With DFT (r2SCAN), we obtain for InSrLa2 in P4/mmm a cell volume per atom of 36.6 A^3/atom.
Calculations on PbGe2Si5 in R3m with HSEsol yield a calculated energy gap of 0.00 eV.
With hybrid DFT (HSE06), we obtain for brownmillerite-type In2Sr2O5 a calculated energy gap of 2.32 eV.
Calculations on ScGaK2O4 in P2/m with hybrid DFT (HSE06) (remark: without LO-TO splitting) yield a highest Γ-point phonon frequency of 574 1/cm.